{"compound": "CaLaSi2", "system": "(001) film, about 13 Å thick (on the ordered crystal's own axes)", "method": "GGA-PBEsol", "a-axis length [angstrom]": 4.501, "cell parameter along the b axis [angstrom]": 12.98, "mean NN distance [angstrom]": 2.714, "vertical distance between the top and bottom atoms [angstrom]": 11.94}
{"compound": "AgZnInSe3", "space_group": "Cm", "system": "(010) face, 4.1 Å film", "method": "r2SCAN+D3(BJ)-ATM", "remark": "doubtful: it includes the strain energy of another functional's geometry", "surface energy per unit area [J/m2]": 0.39}
{"compound": "Sr2Bi2O2Te3", "space_group": "C2/m", "system": "(010) face, 4.2 Å film", "method": "vdW-DF2", "remark": "doubtful: it includes the strain energy of another functional's geometry", "surface energy per unit area [J/m2]": 0.38}
{"compound": "ZrTaSe4", "space_group": "P-3m1", "system": "S substituting for Se (next to 3 Ta), 1 in 16", "method": "HSE06+D3(BJ)", "density of states N(E) averaged over approximately EF ± 0.4 eV [states/eV per atom]": 0.284}
{"compound": "Li2CeN2", "space_group": "P-3m1", "method": "GGA-PBEsol", "V/N [Å³/atom]": 11.8}
{"compound": "Li3SmBi2", "space_group": "P-3m1", "system": "(10-10) face, 4.1 Å film", "method": "PBEsol+SOC", "E_vac − EF [eV]": 3.22}
{"compound": "Mg2Pd5Au5", "space_group": "C2/m", "method": "r²SCAN", "density of states N(E) averaged over approximately EF ± 0.4 eV [states/eV per atom]": 0.347}
{"compound": "WPd2", "space_group": "Immm", "system": "(100) face, 5.5 Å film", "method": "HSE06", "remark": "doubtful: it includes the strain energy of another functional's geometry", "surface energy per unit area [J/m2]": 2.15}
{"compound": "NaCoF3", "space_group": "Pnma", "system": "(100) surface, 5.6 Å film", "method": "HSE06", "remark": "not the ground state", "CBM depth below vacuum [eV]": 2.17}
{"compound": "chalcopyrite ZnGeP2", "space_group": "I-42d", "system": "Ti substituting for Ge, 1 in 8", "method": "MACE-MPA-0 (machine-learned potential)", "substitution energy [eV]": -0.53}
{"compound": "AuCu2Sn4", "system": "(0001) film, about 9 Å thick (on the ordered crystal's own axes), with Pb for the outermost Sn", "method": "HSE06", "theoretical band gap [eV]": 0.00}
{"compound": "TiIrAl2", "space_group": "I-4m2", "system": "(100) surface, 9.7 Å film", "method": "r²SCAN", "mean NN distance [angstrom]": 2.619, "slab thickness d between the centres of the outermost atoms [angstrom]": 8.022, "minimum nearest-neighbour distance [angstrom]": 2.562}
{"compound": "K2CdCl4", "space_group": "C2/m", "method": "r2SCAN+D3(BJ)", "remark": "doubtful: it relaxed to a cell whose proportions differ from the given one's by over 8%", "theoretical band gap [eV]": 4.35}
{"compound": "Hg5SeTe4", "space_group": "I-4", "system": "(100) face, 20.3 Å film", "method": "HSE06", "CBM depth below vacuum [eV]": 4.50}
{"compound": "Zr3IrRhAuZn3", "space_group": "P3", "system": "In_Ir, 1 in 6", "method": "HSE06", "density of states N(E) averaged over approximately EF ± 0.4 eV [states/eV per atom]": 0.493}
{"compound": "BaSr2Pd2", "space_group": "Cmc21", "system": "(100) face, 6.7 Å film", "method": "LDA", "E_vac − EF [eV]": 1.73}